Calculations on the reaction HfCp(NMe2)3 → C11H22HfN3* + H* (by C-H scission; HfCp(NMe2)3 = (cyclopentadienyl)tris(dimethylamido)hafnium) at a full inhibitor layer of 1-octanethiol (bound by OctSH → C8H17S* + ½ H2; 6.1 per nm²) on clean W(110) (1.48 nm² surface unit cell, gas-phase pressure of 10 Pa) with transition-state theory on optB88-vdW//r2SCAN+rVV10 (remark: not checked against measurements; from a constrained structure, not a true saddle; the final products' energy is unknown; the inhibitors move aside, over an unknown barrier; with estimated vibrations) yield a base-10 logarithm of the per-site net rate in s⁻¹ at 150 °C, assuming no competing reactions of -169.1, a base-10 logarithm of the per-site net rate in s⁻¹ at 250 °C, assuming no competing reactions of -138.1 and a base-10 logarithm of the per-site net rate in s⁻¹ at 350 °C, assuming no competing reactions of -117.1.
With transition-state theory on rev-vdW-DF2//r2SCAN+rVV10, we obtain for the reaction Si-H* + Ru(PhEt)(Et-chd) → Si-Ru(PhEt)(Et-chd·H)* (Ru(PhEt)(Et-chd) = (1-ethyl-1,4-cyclohexadiene)(ethylbenzene)ruthenium) on α-cristobalite SiO₂(101) with a surface Si-H density of 4.9 nm⁻² (1.63 nm² surface unit cell, gas-phase pressure of 10 Pa) (remark: this method missed its lab check on sticking probabilities; a lower path may exist; the product can fall back, so it assumes a further step that takes 1 s; with estimated vibrations) a base-10 logarithm of the per-site net rate in s⁻¹ at 150 °C, assuming no competing reactions of -13.5, a base-10 logarithm of the per-site net rate in s⁻¹ at 250 °C, assuming no competing reactions of -11.2, a base-10 logarithm of the per-site net rate in s⁻¹ at 350 °C, assuming no competing reactions of -11.2 and a base-10 logarithm of the per-site net rate in s⁻¹ at 450 °C, assuming no competing reactions of -11.5.
With transition-state theory on ωB97M-V//r2SCAN+rVV10, we obtain for the reaction O-H* + HfCl4 → O-HfCl3* + HCl at a full inhibitor layer of ethanol (bound by EtOH + OH* → C2H5O* + H2O; 3.4 per nm²), less one molecule per cell, on amorphous MoO₃ with an OH density of 4.1 nm⁻², as a model of native Mo oxide (1.46 nm² surface unit cell, gas-phase pressure of 10 Pa) (remark: not checked against measurements; from a constrained structure, not a true saddle; one patch of a glass that a learned potential made; the products lie above the transition state; with estimated vibrations) a base-10 logarithm of the per-site net rate in s⁻¹ at 150 °C, assuming no competing reactions of -0.3, a base-10 logarithm of the per-site net rate in s⁻¹ at 250 °C, assuming no competing reactions of 2.3 and a base-10 logarithm of the per-site net rate in s⁻¹ at 350 °C, assuming no competing reactions of 2.4.
With transition-state theory on rev-vdW-DF2//r2SCAN+rVV10, we obtain for the reaction [C5H6O2]H* + HfCpCl3 → [C5H6O2]Hf(C5H5)Cl2* + HCl (HfCpCl3 = trichloro(cyclopentadienyl)hafnium) at a full inhibitor layer of acetylacetone (enol) (bound by Hacac → C5H7O2* + ½ H2; 2.5 per nm²) on clean Ru(0001) (1.57 nm² surface unit cell, gas-phase pressure of 10 Pa) (remark: not checked against measurements; from a constrained structure, not a true saddle; the products lie above the transition state; with estimated vibrations) a base-10 logarithm of the per-site net rate in s⁻¹ at 350 °C, assuming no competing reactions of -2.6.